Crystal; Space group; System; Method; Remark; Result
MgZnTe₂ (11-20) surface; P3m1, No. 156; 11.0 Å film; HSE06@PBE; -; electron affinity 3.08 eV
Zn₃As₂P₄; P-43m, No. 215; -; PBEsol; doubtful: it includes the strain energy of another functional's geometry; formation energy 0.19 eV per atom
Heusler TiAlRu₂ (110) surface; Fm-3m, No. 225; 6.4 Å film; PET-OMAD-S (machine-learned potential); -; surface energy 2.63 J/m²
Mo₂Se₃Te; Pmn2₁, No. 31; -; PBE+D3(BJ); -; "lattice constant a 3.326 Å; lattice constant b 13.06 Å; lattice constant c 5.750 Å"
MgZnSe2; P4/mmm; -; r²SCAN; doubtful; density of states within about 0.4 eV of the Fermi level 0.074 states/eV per atom
sodium antimonite (NaSbO₂); C2/c, No. 15; (001)-oriented surface, 4.4 Å film; r²SCAN; -; "mean distance to the nearest neighbour 2.019 Å; distance between the film's outermost nuclei 2.356 Å; shortest distance between two atoms 1.893 Å"
cesium hexafluoroarsenate (CsAsF₆); R-3, No. 148; (11-20)-oriented surface, 7.4 Å film; LDA; -; electron affinity 3.94 eV
Sc₉B₃InSn₂; P-3m1, No. 164; -; r²SCAN; -; volume 20.3 Å³ per atom
WSiC₂ (11-20) surface; P3m1, No. 156; 7.7 Å film; PBE; -; ionization energy 4.84 eV
TaSnSe₄; P2/m, No. 10; two-dimensional crystal, 1 layer; r²SCAN; doubtful: it includes the strain energy of another functional's geometry; formation energy -0.62 eV per atom
InGaS₂; P-3m1, No. 164; two-dimensional crystal, 1 layer; PBE+D3(BJ); -; "mean distance to the nearest neighbour 2.448 Å; height between the outermost atoms 4.951 Å; lattice constant a 3.725 Å"
GeSi₂; C2/m, No. 12; neutral Si vacancy (VSi) (next to 2 Ge and 2 Si), 36-atom cell, Ge-rich; PBE; doubtful; formation energy 2.81 eV
Ga3NO3; R-3m; neutral N vacancy, 28-atom cell, from the pure elements; PET-OMat-S (machine-learned potential); -; formation energy 2.74 eV
In₃Al₂As₂Sb₃ (100) surface; Imm2, No. 44; 8.9 Å film; PET-MAD-S 1.6 (machine-learned potential); -; surface energy 0.54 J/m²
B1 titanium carbide (001) surface; -; 10.7 Å film; LDA; -; density of states within about 0.2 eV of the Fermi level 0.167 states/eV per atom
AlTaN₂O (010) surface; Cc, No. 9; 12.2 Å film; PBE; -; "mean distance to the nearest neighbour 1.819 Å; distance between the film's outermost nuclei 10.70 Å; shortest distance between two atoms 1.734 Å"
Hf₂Se₃Te; P3m1, No. 156; Se-site S (SSe) (site 3 of 3), 1 in 12; LDA; doubtful: it includes the strain energy of another functional's geometry; substitution energy -0.73 eV
NiCu₂; Fm-3m, No. 225; Ni-site Al (AlNi), 1 in 8; vdW-DF-cx; doubtful: the moment doesn't fit the electron count, so bands are partly filled on this k-mesh; "net spin moment of the cell 0.685 μB; largest spin moment on one atom 0.071 μB"
Mo₃CrN₄ (11-20) surface; P-6m2, No. 187; 7.0 Å film; PBEsol; doubtful; work function 4.15 eV
bismuth selenochloride (BiSeCl); Pnma, No. 62; (010)-oriented surface, 8.3 Å film; MS2; -; ionization energy 6.11 eV
GeSi₄C₄Sn; P3m1, No. 156; neutral C-on-Si antisite (CSi) (site 2 of 4), 30-atom cell, from the pure elements; PBE; -; formation energy 4.39 eV
RuNi₂AgAl₄; R-3m, No. 166; Al-site Si (SiAl) (next to 1 Ag, 6 Al, 4 Ni and 3 Ru), 25% Si; PBE; doubtful; lattice constant c 21.14 Å
AuGaO2; P63/mmc; neutral Ga-on-Au antisite, 32-atom cell, from the pure elements; PBE; -; formation energy -1.18 eV
Zn3SiGe2N6; C2/m; -; PBEsol; -; "density 6.821 g/cm³; mean distance to the nearest neighbour 2.009 Å; lattice constant a 5.048 Å; lattice constant b 8.745 Å; lattice constant c 5.276 Å; β of the conventional cell 108.5 °"